Computed values

LDA+SOC run on ZnAu2Zr [P4/mmm, tetragonal] finished: density of states within about 0.2 eV of the Fermi level = 0.585 states/eV per atom
r2SCAN-L run on TaNbPt3 [Cmcm] (remark: doubtful) finished: density of states within about 0.2 eV of the Fermi level = 0.644 states/eV per atom